Within DFT-LDA, intermetallic Fe3Co3Pt2 (Pmmm, orthorhombic) (+2.25% uniaxial strain along [100], other dimensions held) is found to have a DOS near E_F (about ±0.2 eV) of 1.216 states/eV per atom, a spin polarisation of the electronic states near the Fermi level of -33.20 % and a maximum local spin moment of 2.606 Bohr magnetons. rock-salt HfN (Fm-3m) was studied in r2SCAN meta-GGA, where its DOS near E_F (about ±0.2 eV) equals 0.298 states/eV per atom and its avg. Fermi velocity v_F equals 11.13 10⁵ m/s. hafnium niobium molybdenum nitride (Hf2NbMoN4) (P3m1, trigonal) was studied in GGA-PBE, where its DOS near E_F (about ±0.2 eV) equals 0.483 states/eV per atom. vanadium osmium germanide (V6OsGe) (Pm-3, cubic) (+3% uniaxial strain along [110]) was studied in GGA-PBE, where its DOS near E_F (about ±0.2 eV) equals 0.880 states/eV per atom, its strain energy E_s equals 8.462 meV per atom and its uniaxial stress σ (positive in tension) equals 6.641 GPa. In the lab, CoSi2 (Fm-3m) shows a Young's modulus of 160 GPa, a C11 of 225 GPa (single crystal, 298 K, ultrasonic) and a C12 of 138 GPa (single crystal, 298 K, ultrasonic). Within GGA-PBE, fluorite-type CoSi2 (Fm-3m, cubic) is found to have a DOS near E_F (about ±0.2 eV) of 0.353 states/eV per atom, an avg. Fermi velocity v_F of 7.350 10⁵ m/s, a G_VRH of 64.66 GPa, a VRH Young's modulus of 173.1 GPa, an elastic stiffness c11 of 236.1 GPa and an elastic stiffness c12 of 150.2 GPa. Within DFT-LDA, intermetallic CoNi3Al4 (P4/mmm, tetragonal) (at 1.5 GPa) is found to have a DOS near E_F (about ±0.2 eV) of 0.461 states/eV per atom. tungsten titanium silicide (WTi3Si4) (Pmm2, orthorhombic) (-3% uniaxial strain along [001]) was studied in GGA-PBE, where its DOS near E_F (about ±0.2 eV) equals 0.503 states/eV per atom, its strain energy E_s equals 5.180 meV per atom and its uniaxial stress σ (positive in tension) equals -3.549 GPa. intermetallic ScZrCo2In (Cmmm, orthorhombic) (at 2.5 GPa) was studied in GGA-PBEsol, where its DOS near E_F (about ±0.2 eV) equals 0.979 states/eV per atom. hafnium niobium molybdenum carbide (Hf2NbMoC4) (R3m, rhombohedral) was studied in optB88-vdW, where its DOS near E_F (about ±0.2 eV) equals 0.325 states/eV per atom. Pt (Fm-3m, cubic) was studied in PW91, where its DOS near E_F (about ±0.2 eV) equals 1.894 states/eV per atom and its avg. Fermi velocity v_F equals 4.091 10⁵ m/s. Within r2SCAN meta-GGA, strontium ruthenium tin oxide (Sr2RuSnO6) (P4/mmm, tetragonal) is found to have a DOS near E_F (about ±0.2 eV) of 0.192 states/eV per atom, a spin polarisation of the electronic states near the Fermi level of -91.85 % and a maximum local spin moment of 1.460 Bohr magnetons. niobium telluride (NbTe2) (R3m, rhombohedral) (on the lattice of MoTe2) was studied in rev-vdW-DF2, where its DOS near E_F (about ±0.2 eV) equals 1.107 states/eV per atom and its avg. Fermi velocity v_F equals 2.002 10⁵ m/s. A nanosheet of niobium molybdenum selenide (NbMoSe4) was studied in DFT-LDA, where its DOS near E_F (about ±0.2 eV) equals 0.649 states/eV per atom. intermetallic Ag6GaSn (Pmm2, orthorhombic) (+3% biaxial strain in the (001) plane, other dimensions held) was studied in DFT-LDA, where its DOS near E_F (about ±0.2 eV) equals 0.279 states/eV per atom. Within GGA-PBEsol, intermetallic ErNb (P-6m2, hexagonal) (on the lattice of ErHf) is found to have a DOS near E_F (about ±0.2 eV) of 4.177 states/eV per atom, an avg. Fermi velocity v_F of 1.000 10⁵ m/s, a spin polarisation of the electronic states near the Fermi level of -66.01 % and a maximum local spin moment of 2.501 Bohr magnetons. V3Co3SnGeSi2 (Pm) (on the lattice of Mo3Co3SnGeSi2) was studied in GGA-PBEsol (remark: doubtful), where its DOS near E_F (about ±0.2 eV) equals 0.960 states/eV per atom, its spin polarisation of the electronic states near the Fermi level equals 14.96 % and its maximum local spin moment equals 0.629 Bohr magnetons. intermetallic Lu3Pt2PdBi3 (Imm2, orthorhombic) was studied in GGA-PBE (remark: doubtful), where its DOS near E_F (about ±0.2 eV) equals 0.063 states/eV per atom. Within GGA-PBEsol, ruthenium platinum nickel germanide (RuPtNi2Ge4) (Pm, monoclinic) (+2.4% biaxial strain in the (001) plane) is found to have a DOS near E_F (about ±0.2 eV) of 0.332 states/eV per atom, a strain energy E_s of 11.81 meV per atom and a mean biaxial stress (tension positive) of 5.265 GPa. palladium platinum germanide (PdPt5Ge3) (Amm2, orthorhombic) was studied in SCAN, where its DOS near E_F (about ±0.2 eV) equals 0.216 states/eV per atom. Within GGA-PBEsol, ordered Ta0.5Nb1.5Mo (P-3m1, trigonal) (+2.25% shear strain between [0001] and [1-100]) is found to have a DOS near E_F (about ±0.2 eV) of 0.835 states/eV per atom, a strain energy E_s of 1.680 meV per atom and a shear stress σ_s of 1.506 GPa. intermetallic TaVRu2 (P4/mmm, tetragonal) was studied in GGA-PBE, where its DOS near E_F (about ±0.2 eV) equals 1.013 states/eV per atom and its avg. Fermi velocity v_F equals 3.348 10⁵ m/s. BiTaSe4 (P-6m2) (+3% biaxial strain in the (0001) plane) was studied in rev-vdW-DF2, where its DOS near E_F (about ±0.2 eV) equals 0.842 states/eV per atom. Within DFT-LDA, tantalum titanium tungsten carbide (Ta2TiW2C5) (C2/m, monoclinic) is found to have a DOS near E_F (about ±0.2 eV) of 0.335 states/eV per atom. VTiCN (P4/mmm) was studied in PW91, where its DOS near E_F (about ±0.2 eV) equals 0.539 states/eV per atom and its avg. Fermi velocity v_F equals 4.861 10⁵ m/s.